DFT results

CaLa2Te4 (space group #10) by HSE06 -> computed bandgap 1.34 eV
Ho(C2O4)F·4H2O (space group #15) by HSE06 (remark: 4f levels left out) -> computed bandgap 5.70 eV
MgCr2O6 (space group #38) by r²SCAN+U -> computed bandgap 2.35 eV
paraelectric hexagonal YGaO3 by HSE06 -> computed bandgap 4.38 eV
Ba3Nb2VO9 (space group #164) by HSE06 -> computed bandgap 1.41 eV
Au5Zn4Bi (space group #123) by r²SCAN -> computed bandgap 0.00 eV
LaEuTe2 (space group #166) by HSE06 -> computed bandgap 0.00 eV
Y4CuZn (space group #123) by r²SCAN -> computed bandgap 0.00 eV